First-principles data

Crystal; Space group; Functional; Mean density of states in a window of roughly ±0.2 eV centred on E_F [states/eV per atom]
Co2 Fe1 Ta2 V1; No. 12; HSE06 hybrid DFT; 0.788